First-principles data

Crystal, Space group, Case, Functional, Remark, Conduction band minimum below the vacuum level [eV], observed
InAl4AsSb4, R3m, "(11-20) surface, 6.5 Å film", r2SCAN+D3(BJ)-ATM, -, 4.76, -
Mg2Zn3S4Se(010) slab, No. 8, 7.8 Å slab, DFT-PBEsol, -, 3.48, -
BeGeN2(010) slab, No. 33, 11.8 Å slab, vdW-DF2, -, 3.86, -
MgCd2STe2(11-20) slab, No. 156, 11.0 Å slab, HSEsol, -, 3.83, -
Ba3MoO6(010) slab, No. 12, 9.1 Å slab, DFT-HSE06, "doubtful: the cells may differ in a second way, such as a distortion that only some of them made, so their differences needn't come from the stated change", 2.57, -
CsAlH2(100) slab, No. 63, 14.8 Å slab, N12-SX, -, 1.73, -
Ga3AlP3Sb, R3m, "(11-20) surface, 7.9 Å film", DFT-HSE06, -, 3.90, -
InB3N4(11-20) slab, No. 156, 4.1 Å slab, DFT-PBEsol, -, 4.65, -
Mg2Sc2MnS6(110) slab, No. 12, 15.7 Å slab, DFT-r2SCAN, -, 3.96, -
silver(I) chloride(11-20) slab, No. 160, 8.4 Å slab, WC, -, 4.80, AgCl (Fm-3m): electron affinity = 3 eV
K2OsO2Cl4(101) slab, No. 139, 16.3 Å slab, DFT-PBEsol, -, 4.37, -
Cd2ZnSeTe2(100) slab, No. 36, 13.2 Å slab, DFT-PBEsol, -, 3.99, -
YBO2Se, Cmc21, "(100) surface, 5.6 Å film", vdW-DF, -, 2.15, -
vacancy-ordered double perovskite Cs2HfBr6, Fm-3m, "(111) surface, 12.4 Å film", rMS-RPBEl, -, 2.60, -
Ga2SeS, Pmn21, "sheet, 1 layer", HSE06+D3, -, 3.47, -
ZrSe2I2, -, "Te_Se (site 1 of 2) in a sheet, on 1 of 12 sublattice sites", WC, doubtful, 4.51, -